Computed values

Crystal & Case & Theory & Remark & Result \\
\hline
bare monoclinic HfO2(-111) & C atom (bonded to 2 H, C and Ga; C-C 1.53 Å, C-Ga 1.98 Å) of intact adsorbed GaEt3, coverage 0.76 per nm² & r2SCAN+rVV10 & - & C-H bond length (min) 1.09 Å; longest C–H bond 1.10 Å; height above the topmost non-hydrogen atom of the adsorbate-free surface 2.9 Å \\
silanol-terminated SiO2 (α-cristobalite, (101) face) with 4.9 single ≡Si–OH sites per nm² & C atom (in C6H18HfMgN3O; bonded to 3 H and N; one of 6 alike) of the adsorbed product of the step Mg-O-H* + Hf(NMe2)4 → Mg-O-Hf(NMe2)3* + HNMe2 (earlier: MgCp2 binds at O-H and loses Cp as CpH, then H2O replaces the grafted group's Cp with OH, releasing CpH), coverage 0.61 per nm² & r2SCAN+rVV10 & the product may have lower forms & C-H bond length (min) 1.09 Å; longest C–H bond 1.10 Å; bonded C–N distance 1.45 Å; height above the topmost non-hydrogen atom of the adsorbate-free surface 6.0 Å \\
bare Ru(0001) surface & C atom (in C2H5; bonded to 3 H and C) of reacted EtI (split into C2H5 (on Ru) and I (on Ru)), coverage 0.99 per nm² & r2SCAN+rVV10 & other products may be lower & C-H bond length (min) 1.09 Å; longest C–H bond 1.13 Å; bond length d(C-C) 1.52 Å; height above the topmost non-hydrogen atom of the adsorbate-free surface 2.6 Å \\
am-Al2O3 with a surface OH concentration of 7.2 per nm² & C atom (bonded to 3 H and C; one of 3 alike) of intact adsorbed AlEt3, coverage 0.90 per nm² & r2SCAN+rVV10 & one small patch, and a learned potential made the glass; the surface is metastable, as it has a lower form & C-H bond length (min) 1.09 Å; longest C–H bond 1.10 Å; bond length d(C-C) 1.54 Å; height above the topmost non-hydrogen atom of the adsorbate-free surface 0.1 Å \\
Mo(110), with half a layer of O in threefold hollows (2×1) & C atom (bonded to 3 H and C; one of 4 alike) of intact adsorbed SiH3(NiPr2), coverage 0.89 per nm² & r2SCAN+rVV10 & at best metastable, as a reacted form is lower & C-H bond length (min) 1.09 Å; longest C–H bond 1.10 Å; bond length d(C-C) 1.53 Å; height above the topmost non-hydrogen atom of the adsorbate-free surface 2.8 Å \\